DFT results

r2SCAN+rVV10 run on bare rutile TiO2(110), reaction NH3 → NH2* + H* (dissociative adsorption), 1.15 nm² cell (remark: sensitive to the slab's thickness) finished: QTAIM (Bader) charge of the reacting Ti atom at the transition state = 2.35 e, QTAIM (Bader) charge of the reacting O atom at the transition state = -1.21 e, QTAIM (Bader) charge of the reacting N atom at the transition state = -1.22 e, QTAIM (Bader) charge of the reacting H atom at the transition state = 0.60 e